DFT results

Within r2SCAN ΔSCF on r2SCAN+rVV10 geometries, a surface Ta atom (bonded to H and 5 N; 0.6 Å below the adsorbate-free surface's top heavy atom; one of 2 alike) beside intact adsorbed SiH4 on clean (100) facet of the cubic polymorph of TaN (distorted structure) (areal coverage of 0.65 per square nanometer) (remark: its lab check passed, but had no case like this; the thin slab distorts; the surface is metastable, as it has a lower form; the slab is probably too thin, so it may be 0.4 eV off; at best metastable, as a reacted form is lower) is found to have a Ta 4f7/2 core-level shift with respect to the substrate line of -0.22 eV, a Ta 4f7/2 initial-state shift vs. the substrate line of -0.34 eV and a Ta 4f7/2 final-state shift vs. the substrate line of 0.12 eV.
A Ta atom (bonded to 5 N) of gaseous pentakis(dimethylamido)tantalum (Ta(NMe2)5) (isolated molecule) was studied in r2SCAN ΔSCF on r2SCAN+rVV10 geometries (remark: its lab check passed, but lacked some of these elements; less sure for a transition metal in a compound), where its Ta 4f7/2 XPS peak shift in binding energy, referenced to Ta with 5 bonded Cl neighbours in TaCl5 vapour equals -4.47 eV, its Ta 4f7/2 XPS shift due to initial-state effects, relative to Ta with 5 bonded Cl neighbors in TaCl5 vapor equals -4.01 eV and its final-state contribution to the Ta 4f7/2 core-level shift relative to Ta bonded to 5 Cl in gas-phase TaCl5 equals -0.46 eV.
A Ta atom (in Cl4Ta; bonded to 4 Cl, and to 2 Si and 2 Ti of the surface) of reacted TaCl5 (split into Cl4Ta (on Si and Ti) and Cl (on Ti)) on clean (001)-oriented C54 TiSi2 surface (areal coverage of 0.64 per square nanometer) was studied in PBEsol ΔSCF on r2SCAN+rVV10 geometries (remark: not checked against measurements; the thin slab distorts; the surface is metastable, as it has a lower form; other products may be lower; less sure for a transition metal in a compound), where its Ta 4f7/2 BE shift from Ta with 5 bonded Cl neighbors in TaCl5 vapor (WF of the adsorbate-free surface added) equals -6.05 eV.
A Ta atom (bonded to 5 F, and to Ni of the surface) of intact adsorbed TaF5 on bare, unpassivated (110) NiAl (areal coverage of 1.08 per square nanometer) was studied in PBEsol ΔSCF on r2SCAN+rVV10 geometries (remark: not checked against measurements; less sure for a transition metal in a compound), where its Ta 4f7/2 BE shift from Ta with 5 bonded F neighbors in TaF5 vapor (WF of the adsorbate-free surface added) equals -5.07 eV.
A Ta atom (bonded to 5 N, and to O of the surface) of intact adsorbed Ta(NMe2)5 on non-crystalline InGaZnO4 carrying 6.9 OH per nm² of surface (areal coverage of 0.86 per square nanometer) was studied in HSE06 ΔSCF on r2SCAN+rVV10 geometries (remark: not checked against measurements; one small patch, and a learned potential made the glass; the surface is metastable, as it has a lower form; at best metastable, as a reacted form is lower; less sure for a transition metal in a compound), where its core-level Ta 4f7/2 binding-energy shift (relative to Ta bonded to 5 N in gaseous Ta(NMe2)5) equals 0.23 eV.
A Ta atom (in C8H24N4Ta; bonded to 4 N, and to Mo of the surface) of the adsorbed product of the step Ta(NMe2)5 → Ta(NMe2)4* + NMe2* on Mo(110) (clean surface) (areal coverage of 0.89 per square nanometer) was studied in RPBE ΔSCF on r2SCAN+rVV10 geometries (remark: not checked against measurements; the product may have lower forms; less sure for a transition metal in a compound), where its core-level Ta 4f7/2 binding-energy shift (relative to Ta bonded to 5 N in gaseous Ta(NMe2)5, after adding the adsorbate-free surface's work function) equals -0.84 eV.
Within HSE06 ΔSCF on r2SCAN+rVV10 geometries, a Ta atom (in Cl4Ta; bonded to 4 Cl, and to 2 O of the surface) of the adsorbed product of the step O-H* + TaCl5 → O-TaCl4* + HCl on hydroxylated monoclinic HfO2 (001) facet with 7.6 μ-OH groups per nm² (areal coverage of 0.95 per square nanometer) (remark: not checked against measurements; the product may have lower forms; less sure for a transition metal in a compound) is found to have a Ta 4f7/2 XPS peak shift in binding energy, referenced to Ta with 5 bonded Cl neighbours in TaCl5 vapour of -2.13 eV.
A Ta atom (bonded to 5 F) of gaseous tantalum pentafluoride (TaF5) (in the isolated-molecule limit) was studied in RPBE ΔSCF on r2SCAN+rVV10 geometries (remark: its lab check passed, but lacked some of these elements; less sure for a transition metal in a compound), where its Ta 4f7/2 XPS peak shift in binding energy, referenced to Ta with 5 bonded Cl neighbours in TaCl5 vapour equals 2.03 eV.
Within HSE06 ΔSCF on r2SCAN+rVV10 geometries, a Ta atom (in C8H24N4Ta; bonded to 4 N, and to O of the surface) of the adsorbed product of the step O-H* + Ta(NMe2)5 → O-Ta(NMe2)4* + HNMe2 on hydroxyl-terminated α-Al2O3(0001) at a bridging OH coverage of 15.3 nm⁻² (areal coverage of 0.73 per square nanometer) (remark: not checked against measurements; the product may have lower forms; less sure for a transition metal in a compound) is found to have a core-level Ta 4f7/2 binding-energy shift (relative to Ta bonded to 5 N in gaseous Ta(NMe2)5) of -0.43 eV.